PBEsol on HSE06 geometries predicts that Ti substituting for Hf neighboring F substituting for O in ferroelectric orthorhombic HfO2 (charge 0, spin 1/2, on the O site with 3 Hf at a mean 2.10 Å, about C1 symmetry, nucleus: Hf with 7 O at 2.04 to 2.23 Å, 3.33 Å from the atom with the most spin) (remark: hardly checked against measurements for such a metal; the electron may be partly the host's own; the isotropic part lacks core polarization) has an isotropic hyperfine coupling constant of ¹⁷⁷Hf of 14.1 MHz and a dipolar ¹⁷⁷Hf hyperfine coupling constant T (A∥ = a_iso + 2T) of -0.28 MHz.

r2SCAN molecular dynamics predicts that one impact of a neutral 50 eV Ar atom on Cl-exchanged α-quartz SiO2(0001) (9.7 geminal silanols per nm², 6.3 OH→Cl exchanges per nm²) (projectile launched perpendicular to the surface, aimed to miss chlorine at height 0.7 Å by 1.52 Å and oxygen at depth 2.2 Å by 1.33 Å, 0 K substrate, negative depths lie above the highest host atom) (remark: the total energy wasn't well conserved; one trajectory, not a mean) has a kinetic energy of the impinging particle at a simulation time of 441.3 fs of 0.05 eV.